glassy AlSiOxNy (Al:Si = 53:47, O:N = 85:15)
functional: r2SCAN meta-GGA
remark: a learned potential made the glass
static relative permittivity εr: 7.010